Computed values

[PBEsol+SOC] cubic PuGe3 in Pm-3m, (111) slab, 4.8 Å thick film (remark: not the ground state; doubtful): density of states within about 0.2 eV of the Fermi level = 1.846 states/eV per atom
[CAM-B3LYP] tetragonal zinc silicate in I-42d: calculated widest gap near the Fermi level = 7.965 eV, calculated gap between filled and empty levels = 7.965 eV; vs expt.: Zn2SiO4 (willemite, R-3): band gap = 5.4 eV
[DFT-r2SCAN] monoclinic In2Al3P4Sb in Cm: volume = 24.0 Å³ per atom
[DFT-PBEsol] monoclinic HfTaNiSi2 in C2/m: elastic Debye temperature = 425.8 K
[rev-vdW-DF2] monoclinic InGa3N2Sb2 in Cm, (010) slab, 5.7 Å thick film: ionization energy = 5.02 eV
[r2SCAN+D3(BJ)] monoclinic GaAl3P2Sb2 in Cm, (010) slab, 6.2 Å thick film: electron affinity = 4.93 eV
[DFT-r2SCAN] rhombohedral Y4Zn3Sn in R-3m, (10-10) slab, 7.3 Å thick film: work function = 3.34 eV
[DFT-PBEsol] BaCuBi in I41md, (110) surface, 5.0 Å film: electron affinity = 3.31 eV
[DFT-r2SCAN] orthorhombic Cu2CdSnS2Se2 in Fmm2, Te at the Se position (Te_{Se}), 1-in-8 replacement: lattice constant a = 8.111 Å, lattice constant b = 8.115 Å, lattice constant c = 11.25 Å, mean distance from the doped site to its 4 nearest neighbours = 2.659 Å, change in volume per atom = 1.418 %
[DFT-PBEsol] tetragonal cadmium(II) oxide in I4/m, (100) slab, 9.0 Å thick film: surface energy = 0.43 J/m²; vs expt.: CdO (Fm-3m): mean surface energy = 0.5 J/m² (rough surface enthalpy from heat of dissolution of powder, heat of solution calorimetry)
[HSE03] orthorhombic TlSbO4 in Cmmm: calculated band gap = 0.81 eV
[mBEEF] monoclinic Sc2GaAl5N8 in Cm, neutral vacancy on the Al sublattice (V_{Al}) (site 2 of 4), periodic cell with 64 atoms: net spin moment of the cell = 3.001 μB, largest spin moment on one atom = 0.544 μB
[DFT-HSE06] ZnAs2 in I4122, neutral H interstitial, 24-atom cell: calculated widest gap near the Fermi level = 0.947 eV, calculated gap between filled and empty levels = 0.000 eV; vs expt.: undoped ZnAs2 (P21/c): band gap = 0.92 eV
[DFT-PBEsol] orthorhombic La2Pd4GaAs3 in C222, In at the Pd position (In_{Pd}) (site 3 of 3), 1-in-12 replacement: density of states within about 0.4 eV of the Fermi level = 0.428 states/eV per atom
[HSE03] Nb2Co7 in C2/m, (001) surface, 11.7 Å film (remark: doubtful: it includes the strain energy of another functional's geometry): surface energy = 2.23 J/m²
[DFT-PBEsol] orthorhombic LaPd3Ge in Imma: volume = 19.4 Å³ per atom
[DFT-PBEsol] Cs3AgF4 in Immm, neutral Ag vacancy, 32-atom cell, from the pure elements: formation energy = 0.16 eV
[DFT-r2SCAN] hexagonal BaAlGe in P63/mmc, Rb at the Ba position (Rb_{Ba}) (site 1 of 2), 1-in-16 replacement: substitution energy = 1.42 eV
[TM] orthorhombic Sc5Si2As in Fmmm, neutral vacancy on the Sc sublattice (V_{Sc}) (14-fold site), periodic cell with 32 atoms: density of states within about 0.4 eV of the Fermi level = 1.034 states/eV per atom
[HSE12s] cubic Mg2Sc6C in Fm-3m, N at the C position (N_{C}), 1-in-4 replacement: density of states within about 0.4 eV of the Fermi level = 0.710 states/eV per atom
[DFT-r2SCAN] triclinic silicon dioxide in P1, Nb at the Si position (Nb_{Si}) (site 2 of 4), with 5% niobium: net spin moment of the cell = 1 μB
[DFT-PBEsol] rhombohedral HfTi3Cr3N7 in R3m, Pb at the Ti position (Pb_{Ti}) (site 1 of 3), with 16.7% lead: density of states within about 0.4 eV of the Fermi level = 0.408 states/eV per atom, spin polarisation near the Fermi level = 5.86 %, net spin moment of the cell = 12.05 μB, largest spin moment on one atom = 2.147 μB
[DFT-r2SCAN] stillwellite-type BaBAsO5, neutral B interstitial (B_{i}), 24 atoms per supercell, pure elements as reference: formation energy = 0.06 eV
[DFT-r2SCAN] monoclinic NaVO2F2 in P21, Pb at the Na position (Pb_{Na}), 1-in-4 replacement: calculated widest gap near the Fermi level = 1.801 eV, calculated gap between filled and empty levels = 0.000 eV